We ran RPBE//rev-vdW-DF2 on monatomic hydrogen adsorbed on the (211) facet of Rh after adsorption of ethyl-Cp groups to an areal density of 2.2 nm⁻² (supercell area of 1.78 nm²) (remark: the same calculation in rev-vdW-DF2 missed its lab check on clean surfaces; the search may have missed a lower arrangement of the layer) and found that its formation energy referenced to gas-phase H2 is -0.31 eV.
We ran RPBE//rev-vdW-DF2 on atomic Ti adsorbed on Al-terminated γ-TiAl(110) precovered with 15.3 Al per nm² (1.37 nm² cell) (remark: the same calculation in rev-vdW-DF2 missed its lab check on clean surfaces) and found that its ΔE_form vs. Ti(s) is 0.55 eV and its shift in adsorption energy vs. the clean surface (positive if weaker) is 0.09 eV.
We ran RPBE//rev-vdW-DF2 on atomic O on Me-amd-precovered (2.5 nm⁻²) Ir(111) (1.61 nm² cell, Me-amd: N,N'-dimethylacetamidinate) (remark: the same calculation in rev-vdW-DF2 missed its lab check on clean surfaces) and found that its formation energy w.r.t. H2O(g) + H2(g) is 0.90 eV.
We ran HISS on an In vacancy near the interface of pseudomorphic In0.5Ga0.5As on InP(001) (6.7 Å into the InP from interface 1, at a site bonded to 4 P, Fermi level at the VBM of In0.5Ga0.5As, against tetragonal In) (remark: one site in one model; the defect moves or rebonds away from this site; a hybrid's energy for a metal is a doubtful reference; not checked against measurements) and found that its formation energy (q = +3) is 3.45 eV, its formation energy (q = +2) is 3.85 eV, its formation energy (q = +1) is 3.56 eV and its formation energy (q = 0) is 4.61 eV.
When O adatom on Si-terminated tetragonal WSi2(112) at an O precoverage of 9.6 nm⁻² (supercell area of 1.24 nm²) is calculated with rev-vdW-DF2 (remark: this method missed its lab check on clean surfaces; the surface itself rearranges; the layer rearranges into a lower form than its reference; the layer has a lower arrangement that the search missed; the search may have missed a lower arrangement of the layer; may include a further rebuilding of the surface), the formation energy w.r.t. H2O(g) + H2(g) is -1.51 eV.
When interstitial oxygen near the interface between amorphous La2O3 and the underlying amorphous SiO2 (located 5.3 Å from interface 1 within a-La2O3, at q = +2 bonded to 3 La + 1 O, at q = -2 bonded to 4 La, EF at the amorphous La2O3 VBM, vs molecular O2) is calculated with HSE06 hybrid DFT (remark: one site in one model; includes a wider rearrangement of the stack; the defect moves or rebonds away from this site; not checked against measurements), the formation energy (q = -2) is 2.96 eV.
When NH adsorbed on the Ru(10-15) surface with 8.9 preadsorbed NH per nm² (supercell area of 1.35 nm²) is calculated with r2SCAN+rVV10//rev-vdW-DF2 (remark: the same calculation in rev-vdW-DF2 missed its lab check on clean surfaces; the layer rearranges into a higher form than its reference, and a lower one may exist), the formation energy w.r.t. NH3(g) + H2(g) is 0.22 eV and the shift in adsorption energy vs. the clean surface (positive if weaker) is 0.92 eV.
We ran r2SCAN meta-GGA on a Si monovacancy near the interface between Si2N2O and Si(001) (distance to interface 2: 5.0 Å, within Si, site coordination: 4 Si, Fermi level: Si VBM, reference phase: Si) (remark: one site in one model; its rebonding leaves an atom further out short of a bond; not converged with the cell's size; not checked against measurements) and found that its formation energy (q = +2) is 3.63 eV.
We ran HSE06 hybrid DFT on interstitial O at the interfaces of SiO2 with both polar surfaces of 4H-SiC (0.4 Å into the amorphous SiO2 from interface 2, the C face, (000-1), of 4H-SiC against SiO2, bonded to 1 C + 1 Si at charge +1, bonded to 3 Si at charge -2, Fermi level at the VBM of 4H-SiC, against O2 molecules) (remark: one site in one model; not checked against measurements) and found that its formation energy (q = +1) is -0.08 eV, its formation energy (q = 0) is -1.18 eV, its formation energy (q = -1) is 2.57 eV and its formation energy (q = -2) is 5.30 eV.
When Ru(CO)2 adsorbed on Ru/Si-terminated CsCl-type RuSi(110) precovered with 8.2 SiCl per nm² (supercell area of 0.97 nm²) is calculated with rev-vdW-DF2 (remark: this method missed its lab check on clean surfaces; the surface itself rearranges; the layer rearranges into a higher form than its reference, and a lower one may exist; the layer has a lower arrangement that the search missed; the search may have missed a lower arrangement of the layer; the layer is metastable), the energy of formation from Ru(s), CH4(g), H2O(g) and H2(g) is 3.85 eV and the shift in adsorption energy vs. the clean surface (positive if weaker) is 0.72 eV.
When SiHI2 coadsorbed with a pre-existing acetylacetonate adlayer (1.9 acac per nm²) on a Ni/Si-terminated NiSi(111) slab (1.54 nm² cell, acac: acetylacetonate) is calculated with r2SCAN+rVV10//rev-vdW-DF2 (remark: the same calculation in rev-vdW-DF2 missed its lab check on clean surfaces), the ΔEf (vs. HI(g), SiH4(g), H2(g)) is -2.62 eV.
We ran RPBE//rev-vdW-DF2 on SiH3 adsorbed on the CH3O-precovered Si-terminated NbSi2(10-12) surface (7.8 CH3O/nm²) (supercell area of 1.53 nm²) (remark: the same calculation in rev-vdW-DF2 missed its lab check on clean surfaces; the surface itself rearranges; the layer rearranges into a higher form than its reference, and a lower one may exist) and found that its formation energy w.r.t. SiH4(g) + H2(g) is 0.86 eV and its shift in adsorption energy vs. the clean surface (positive if weaker) is 1.27 eV.
When S on O's site near the interface of amorphous HfO2 on monolayer MoS2 (1.2 Å into the amorphous HfO2 from interface 1, at a site bonded to 3 Hf, Fermi level at the VBM of monolayer MoS2, against orthorhombic S8 and O2 molecules) is calculated with HISS (remark: one site in one model; includes a wider rearrangement of the stack; not checked against measurements), the formation energy (q = +5) is -2.77 eV, the formation energy (q = +2) is 0.30 eV and the formation energy (q = +1) is 2.04 eV.
We ran r2SCAN meta-GGA on an O vacancy near the interface of SiO2 on the polar faces of Al0.25Ga0.75N (5.8 Å into the amorphous SiO2 from interface 2, the N face, (000-1), of Al0.25Ga0.75N against SiO2, at a site bonded to 2 Si, Fermi level at the VBM of Al0.25Ga0.75N, against O2 molecules) (remark: one site in one model; a nearby site is lower; a lower state of another sort isn't counted; not converged with the cell's size; not checked against measurements) and found that its formation energy (q = +2) is 4.06 eV.
When Si on Hf's site near the interface of monoclinic HfO2(001) on amorphous SiO2 (3.9 Å into the monoclinic HfO2 from interface 1, at a site bonded to 7 O, Fermi level at the VBM of monoclinic HfO2, against Si and hcp Hf) is calculated with HISS (remark: one site in one model; a hybrid's energy for a metal is a doubtful reference; not checked against measurements), the formation energy (q = 0) is 4.33 eV, the formation energy (q = -1) is 9.98 eV and the formation energy (q = -2) is 15.69 eV.
When AlCl2 adsorbed on Al-terminated NiAl(100) is calculated with RPBE//rev-vdW-DF2 (remark: the same calculation in rev-vdW-DF2 missed its lab check), the formation energy w.r.t. Al(s) + HCl(g) + H2(g) is -3.15 eV.